Fe₄C (space group Pm-3m, cubic), in the V₄C lattice by PBE → nearest-neighbor distance averaged over all atoms 2.149 Å, average first-shell bond length around the Fe site 2.533 Å
NiFeB₂ (space group Amm2, orthorhombic), ε = +2% along [010], all other strain components zero by PBEsol → nearest-neighbor distance averaged over all atoms 1.950 Å, minimum first-shell coordination distance d_min of Ni 2.070 Å, longest Ni–neighbour distance in the first coordination sphere 2.151 Å
CrSeTe (space group P3m1, trigonal), [0001]–[11-20] shear strain: +0.75% by rev-vdW-DF2 → nearest-neighbor distance averaged over all atoms 2.544 Å, minimum first-shell coordination distance d_min of Te 2.716 Å, longest Te–neighbour distance in the first coordination sphere 2.719 Å
BaCaHf2O6 (space group Pm), on the lattice of BaCaTi2O6 by LDA → nearest-neighbor distance averaged over all atoms 2.048 Å, average of the 6 shortest interatomic distances from the Hf site 1.956 Å
InAuCl₄ (space group C2/m, monoclinic), in the AgInCl₄ lattice by PBE+D3(BJ) → nearest-neighbor distance averaged over all atoms 2.560 Å, average of the 6 shortest interatomic distances from the Au site 2.756 Å
CdZnSn4O10 (space group Amm2), +2% biaxial strain in the (010) plane, other dimensions held by r²SCAN → nearest-neighbor distance averaged over all atoms 2.053 Å, minimum first-shell coordination distance d_min of Cd 2.183 Å, longest Cd–neighbour distance in the first coordination sphere 2.506 Å
TiO2 (space group Fm-3m), on the lattice of ZrO2 by PBEsol → nearest-neighbor distance averaged over all atoms 2.193 Å, average of the 8 shortest interatomic distances from the Ti site 2.193 Å
ZnPbS₂ (space group R-3m, rhombohedral), -4.5% (0001) biaxial strain, out-of-plane dimension fixed by rev-vdW-DF2 → nearest-neighbor distance averaged over all atoms 2.462 Å, minimum first-shell coordination distance d_min of Pb 2.650 Å, longest Pb–neighbour distance in the first coordination sphere 2.650 Å
ZnHgS₂ (space group P3m1, trigonal), in the HgZnSe₂ lattice by PBE → nearest-neighbor distance averaged over all atoms 2.529 Å, average of the 4 shortest interatomic distances from the S site 2.601 Å
Ni₂GeSi (space group Pmn2₁, orthorhombic), +2% (010) biaxial strain, out-of-plane dimension fixed by PBE → nearest-neighbor distance averaged over all atoms 2.340 Å, minimum first-shell coordination distance d_min of Ge 2.381 Å, longest Ge–neighbour distance in the first coordination sphere 2.829 Å
VTi₄CN₄ (space group Immm, orthorhombic), -1.5% (001) biaxial strain, out-of-plane dimension fixed by r²SCAN → nearest-neighbor distance averaged over all atoms 2.076 Å, minimum first-shell coordination distance d_min of Ti 2.076 Å, longest Ti–neighbour distance in the first coordination sphere 2.131 Å
Ga₂Na₂SSe₃ (space group P3m1, trigonal), in the In₂Ga₂SSe₃ lattice by PBE+D3(BJ) → nearest-neighbor distance averaged over all atoms 2.663 Å, average of the 4 shortest interatomic distances from the Na site 2.852 Å
ZrHfS₂Se₂, 2D slab, biaxially strained in plane by +1% by PBE → nearest-neighbor distance averaged over all atoms 2.605 Å, distance between the outermost atomic planes 2.995 Å, minimum first-shell coordination distance d_min of Se 2.695 Å, longest Se–neighbour distance in the first coordination sphere 2.721 Å
InSc₇N₈ (space group C2/m, monoclinic), +1% (010) biaxial strain, out-of-plane dimension fixed by PBE → nearest-neighbor distance averaged over all atoms 2.248 Å, minimum first-shell coordination distance d_min of In 2.337 Å, longest In–neighbour distance in the first coordination sphere 2.364 Å
Ag₂Sc (space group I4/mmm, tetragonal), in the ScCu₂ lattice by PBE → nearest-neighbor distance averaged over all atoms 2.715 Å, average of the 10 shortest interatomic distances from the Ag site 2.729 Å
TlPd₅Se (space group P4/mmm, tetragonal), in the Pd₅CaSe lattice by PBEsol → nearest-neighbor distance averaged over all atoms 2.624 Å, average of the 12 shortest interatomic distances from the Tl site 2.865 Å